HSE06 run on tetragonal LiO2V (I41/amd) finished: DOS within ~0.4 eV of EF = 0.006 states/eV per atom, highest spin moment of any atom = 1.608 Bohr magnetons
r2SCAN run on tetragonal PdTa (P4/nmm), Pd-site Pt (PtPd), substitution level 1/16 finished: DOS within ~0.4 eV of EF = 0.550 states/eV per atom
SG4 run on tetragonal ordered Ba0.75Ca0.25 (P4/mmm), neutral Ba antisite on the Ca site (BaCa), supercell size: 32 atoms finished: DOS within ~0.4 eV of EF = 1.524 states/eV per atom
HSE06 run on hexagonal Ba3CaGa3 (P63/mmc) finished: DOS within ~0.4 eV of EF = 0.483 states/eV per atom
r2SCAN run on BaPd6Sb4 (P-6m2), Ge substituting for Sb (9-fold site), 1 in 12 finished: DOS within ~0.4 eV of EF = 0.471 states/eV per atom
PBEsol run on rhombohedral Au3CuMg4 (R-3m), neutral vacancy on the Cu sublattice (VCu), supercell size: 32 atoms finished: DOS within ~0.4 eV of EF = 0.284 states/eV per atom
r2SCAN run on Sc3Ni8In (R3m), Ga substituting for In, 1 in 4 finished: DOS within ~0.4 eV of EF = 0.793 states/eV per atom
HSE06 run on L12 Ir3Ti finished: DOS within ~0.4 eV of EF = 0.537 states/eV per atom
PBEsol run on Zr2Pd9Al (P4/mmm), Hf substituting for Zr, 1 in 4 finished: DOS within ~0.4 eV of EF = 0.384 states/eV per atom
HSE06 run on tetragonal AlPd6Ta (P4/mmm), Pd-site In (InPd) (next to 4 Al and 8 Pd), substitution level 1/24 finished: DOS within ~0.4 eV of EF = 0.351 states/eV per atom
HSE06 run on rhombohedral CuIrMg2O6 (R3) finished: DOS within ~0.4 eV of EF = 0.420 states/eV per atom
PBEsol run on Co8Ni3 (C2/m) finished: DOS within ~0.4 eV of EF = 1.077 states/eV per atom, spin polarisation of the electronic states near the Fermi level = -62.87 %, highest spin moment of any atom = 1.696 Bohr magnetons
vdW-DF-cx run on tetragonal Ag2InY5 (I4/mcm) finished: DOS within ~0.4 eV of EF = 1.264 states/eV per atom
HSE06 run on orthorhombic SnTi17 (Cmme), dopants far apart finished: DOS within ~0.4 eV of EF = 0.639 states/eV per atom
r2SCAN run on MgCu4Sn (F-43m), Zn substituting for Sn, 1 in 4 finished: DOS within ~0.4 eV of EF = 0.321 states/eV per atom
PBEsol run on tetragonal Rh5Sc4Zr (P4/mmm), Zr-site Ta (TaZr), substitution level 1/4 finished: DOS within ~0.4 eV of EF = 0.595 states/eV per atom